Simulation summary

1. 2×1-reconstructed Si(001), otherwise H-terminated, reaction SiH2CH3* + H* → SiH2* + CH4(g) (elimination from an adsorbed fragment; the group's CH3 leaves with the other site's H) at the two atoms of one dimer (Si-SiH2CH3 and Si-H), 2.36 nm² simulation cell: transition-state theory on rev-vdW-DF2//r²SCAN+rVV10 (remark: not checked against measurements; may be too high, as the path was followed without spin) log10 of the rate constant in s⁻¹ at 400 °C -7.1, log10 of the rate constant in s⁻¹ at 600 °C -2.5, log10 of the rate constant in s⁻¹ at 800 °C 0.3, log10 of the rate constant in s⁻¹ at 1000 °C 2.3